First-principles data

r2SCAN+rVV10 gives a freestanding sheet of monoclinic TiSbSe₄ (C2/m) (1 layer) a density of states N(E) averaged over approximately EF ± 0.2 eV of 0.374 states/eV per atom.